First-principles data

DD-r2SCAN run on monoclinic zirconium oxide, Sc dopant on a Zr site (ScZr), net spin 1 μB at charge 0 and 0 μB at charge -1 (remark: the same atoms are lower as another defect; from an extrapolated curve; such values missed their lab check) finished: ΔE_rel at q = 0, initial geometry q = -1 = 1.11 eV, Huang–Rhys S of the final charge state 0 after a vertical transition at the geometry of charge state -1 = 26